Computed values

[HSE06 on r²SCAN geometries] low-density amorphous InGaZnO₄ (5.24 g/cm³), Zn atom (bonded to 4 O; 3.33 Å from the defect) at an O vacancy (charge +2; the missing O was bonded to 1 Ga and 2 Zn; nearest metals Zn at 1.9 Å, Zn at 2.0 Å, Ga at 2.2 Å, Zn at 3.3 Å and Ga at 3.5 Å) (remark: such values missed their lab check; a learned potential made the glass): ⁶⁷Zn NQCC (C_Q) = -19.9 MHz